Calculated properties

[DFT-r2SCAN] NbIr (space group P21/m): electrons per atom (filled shells, Nb 4d) = 4.2, band centre from the Fermi level (filled shells, Nb 4d) = -2.90 eV, electrons per atom (filled shells, Ir 5d) = 7.9, band centre from the Fermi level (filled shells, Ir 5d) = -3.38 eV
[r2SCAN+rVV10] Ir1 La4 Se3 (space group Cmmm, #65): states at Fermi level with spin-orbit coupling = 0.68 per eV per atom
[DFT-HSE06] As3 Na1 O12 Sn2 (space group R-3c, #167): calculated least direct gap = 4.11 eV, calculated band gap with spin-orbit coupling = 4.11 eV, calculated least direct gap with spin-orbit coupling = 4.11 eV
[DFT-r2SCAN] Er1 Ni1 Si3 (space group Cmmm, #65): formation energy = -0.71 eV/atom
[DFT-r2SCAN] Al1 Mn6 Si1 (space group P4/mmm, #123): shear modulus = 80.0 GPa, Young's modulus = 192 GPa, Poisson ratio = 0.20, density = 6.11 g/cm³, hydrostatic bulk modulus = 106 GPa, universal anisotropy index = 0.82
[DFT-r2SCAN] Cu1 Mn1 Rh1 Sn1 (space group F-43m, #216): nearest neighbours (Mn–Cu) = 2.70 Å, nearest neighbours (Mn–Rh) = 2.70 Å, nearest neighbours (Rh–Sn) = 2.70 Å
[DFT-r2SCAN] Au2 Na2 Pu1 Se4 (space group C2/m, #12): sizes of spin moments (with spin-orbit coupling, Pu) = 4.37 μB
[DFT-r2SCAN] Al3 Ge4 Sr2 (space group Cmce, #64): plasma frequency = 3.56 eV, rms Fermi velocity = 5.67 ×10⁵ m/s, resistivity times mean free path = 24.1 ×10⁻¹⁶ Ω m², lowest plasma frequency = 2.13 eV, highest plasma frequency = 4.48 eV, resistivity times mean free path along best axis = 16.9 ×10⁻¹⁶ Ω m²